1. Pr2PdGa12 (space group P4/nbm): r²SCAN rigidity modulus 46.3 GPa, Young's modulus 116 GPa, negative ratio of transverse to axial strain 0.25, density ρ 7.07 g/cm³, inverse volume compressibility 76.7 GPa, elastic anisotropy (universal index) 0.18
2. AuCuS4 (space group P2/c, monoclinic): r²SCAN electron effective mass mn* (density of states) 0.64 m0, conduction-band effective DOS at 300 K 1.3e+19 cm^-3, gap to the next-higher conduction band 0.07 eV, mh 0.55 m0, mh* (DOS) 0.84 m0, Nv at 300 K 1.9e+19 cm^-3
3. ordered CaAs0.5P0.5 (space group P-6m2, hexagonal): r²SCAN r2SCAN gap without SOC 0.41 eV
4. barium orthogermanate (Ba2GeO4) (space group P21/m, monoclinic): r²SCAN O 2p orbital occupancy per atom 5.2, mean energy of the filled oxygen 2p states measured from the valence band edge -1.30 eV